Computed values

Compound	Method	Remark	Nearest surface Ir distance from adsorbate C [Å]	Nearest surface Ir distance from adsorbate O [Å]	Longest C-C bond length in the adsorbate [Å]	r_max(C–O), adsorbate-internal bonds [Å]	O–Si bond length in the adsorbate [Å]	r_max(Si–H), adsorbate-internal bonds [Å]
SiH3OC(CH3)(CHC(CH3)(O)) adsorbed on Ir(211)	rev-vdW-DF2	a lower, chelated state may have been missed; some starts fell apart, so it may be short-lived	2.10	2.08	1.51	1.46	1.71	1.49